Calculated properties

Calculations on Nb2CTeS [P3m1] with r²SCAN yield an unscreened plasma energy ħω_pl of 1.9 eV, a root mean square electron velocity on the Fermi surface of 0.31 ×10⁶ m/s, a density of states at the Fermi level for both spins of 0.27 per eV per atom, an electron-phonon interaction constant λ_el-ph of 0.47, a λ_tr of 0.50 and a median phonon energy weighted by α_tr²F(ω)/ω of 18 meV.
With PBEsol + SOC, we obtain for Mg2Rh4GaSn [P4/mmm] an unscreened plasma energy ħω_pl of 4.4 eV, a root mean square electron velocity on the Fermi surface of 0.71 ×10⁶ m/s, a logarithmic average phonon frequency ω_log of 18 meV, an Allen–Dynes root-mean-square phonon frequency ω_2 of 22 meV, an EPC constant λ × second moment of the phonon energy ⟨ω²⟩ of 29 meV² and a phonon energy at which the cumulative electron-phonon coupling λ(ω) reaches half its total of 18 meV.
Calculations on Zr4SiN2 [Cmcm] with r²SCAN yield an ω_p (E ∥ a) of 3.5 eV, a plasma energy ħω_p in the b direction of 2.1 eV and a plasma energy along the c axis of 2.8 eV.
With r²SCAN, we obtain for Heusler Ni2ZrIn [Fm-3m] an unscreened plasma energy ħω_pl of 4.2 eV, a root mean square electron velocity on the Fermi surface of 0.36 ×10⁶ m/s, a logarithmic average phonon frequency ω_log of 11 meV, an Allen–Dynes root-mean-square phonon frequency ω_2 of 13 meV, an EPC constant λ × second moment of the phonon energy ⟨ω²⟩ of 120 meV² and a phonon energy at which the cumulative electron-phonon coupling λ(ω) reaches half its total of 11 meV.
Calculations on ScNi6P4 [P-6m2] with r²SCAN yield an unscreened plasma energy ħω_pl of 3.3 eV, a root mean square electron velocity on the Fermi surface of 0.37 ×10⁶ m/s, a density of states at the Fermi level for both spins of 0.36 per eV per atom, an electron-phonon interaction constant λ_el-ph of 0.32, a λ_tr of 0.34 and a median phonon energy weighted by α_tr²F(ω)/ω of 19 meV.
With PBEsol + SOC, we obtain for Hf6PtAl2 [P-62m, #189] an unscreened plasma energy ħω_pl of 3.7 eV, a root mean square electron velocity on the Fermi surface of 0.33 ×10⁶ m/s, a density of states at the Fermi level for both spins of 0.92 per eV per atom, an electron-phonon interaction constant λ_el-ph of 0.98, a λ_tr of 1.56 and a median phonon energy weighted by α_tr²F(ω)/ω of 6.3 meV.
With r²SCAN, we obtain for LaMgPdGe2 [I-4m2, #119] an unscreened plasma energy ħω_pl of 3.9 eV, a root mean square electron velocity on the Fermi surface of 0.66 ×10⁶ m/s, a density of states at the Fermi level for both spins of 0.27 per eV per atom, an electron-phonon interaction constant λ_el-ph of 0.27, a λ_tr of 0.27 and a median phonon energy weighted by α_tr²F(ω)/ω of 13 meV.
Calculations on VWMo6 [P4/mmm] with PBEsol + SOC yield an unscreened plasma energy ħω_pl of 6.7 eV, a root mean square electron velocity on the Fermi surface of 0.71 ×10⁶ m/s, a logarithmic average phonon frequency ω_log of 24 meV, an Allen–Dynes root-mean-square phonon frequency ω_2 of 26 meV, an EPC constant λ × second moment of the phonon energy ⟨ω²⟩ of 200 meV² and a phonon energy at which the cumulative electron-phonon coupling λ(ω) reaches half its total of 25 meV.
Calculations on La2IrIn8 [P4/mmm, #123] with PBEsol + SOC yield an unscreened plasma energy ħω_pl of 4.3 eV, a root mean square electron velocity on the Fermi surface of 0.64 ×10⁶ m/s, a density of states at the Fermi level for both spins of 0.42 per eV per atom, an electron-phonon interaction constant λ_el-ph of 0.37, a λ_tr of 0.37 and a median phonon energy weighted by α_tr²F(ω)/ω of 10 meV.
Calculations on Ca6Mg2O [Fm-3m, #225] with r²SCAN yield an unscreened plasma energy ħω_pl of 3.0 eV, a root mean square electron velocity on the Fermi surface of 0.32 ×10⁶ m/s, a logarithmic average phonon frequency ω_log of 15 meV, an Allen–Dynes root-mean-square phonon frequency ω_2 of 18 meV, an EPC constant λ × second moment of the phonon energy ⟨ω²⟩ of 100 meV² and a phonon energy at which the cumulative electron-phonon coupling λ(ω) reaches half its total of 18 meV.
With r²SCAN, we obtain for CaAuBi [F-43m] an unscreened plasma energy ħω_pl of 1.7 eV, a root mean square electron velocity on the Fermi surface of 0.56 ×10⁶ m/s, a density of states at the Fermi level for both spins of 0.10 per eV per atom, an electron-phonon interaction constant λ_el-ph of 0.09, a λ_tr of 0.10 and a median phonon energy weighted by α_tr²F(ω)/ω of 11 meV.
With r²SCAN, we obtain for dimagnesium silicide [Pnma, #62] an ω_p (E ∥ a) of 2.4 eV, a plasma energy ħω_p in the b direction of 2.3 eV and a plasma energy along the c axis of 1.8 eV.
Calculations on TbNi2Si2 [I4/mmm, #139] with r²SCAN yield an ω_p (E ∥ a) of 4.6 eV and a plasma energy along the c axis of 6.0 eV.
Calculations on BaPtGe3 [I4mm, #107] with PBEsol + SOC yield an unscreened plasma energy ħω_pl of 4.4 eV, a root mean square electron velocity on the Fermi surface of 0.72 ×10⁶ m/s, a density of states at the Fermi level for both spins of 0.30 per eV per atom, an electron-phonon interaction constant λ_el-ph of 0.35, a λ_tr of 0.34 and a median phonon energy weighted by α_tr²F(ω)/ω of 16 meV.
Calculations on Au5Sn [R32, #155] with r²SCAN yield an unscreened plasma energy ħω_pl of 6.6 eV, a root mean square electron velocity on the Fermi surface of 1.07 ×10⁶ m/s, a density of states at the Fermi level for both spins of 0.27 per eV per atom, an electron-phonon interaction constant λ_el-ph of 0.58, a λ_tr of 0.60 and a median phonon energy weighted by α_tr²F(ω)/ω of 5.5 meV.
Calculations on Heusler ScPd2In [Fm-3m, #225] with r²SCAN yield an unscreened plasma energy ħω_pl of 5.9 eV, a root mean square electron velocity on the Fermi surface of 0.70 ×10⁶ m/s, a density of states at the Fermi level for both spins of 0.48 per eV per atom, an electron-phonon interaction constant λ_el-ph of 0.45, a λ_tr of 0.53 and a median phonon energy weighted by α_tr²F(ω)/ω of 9.1 meV.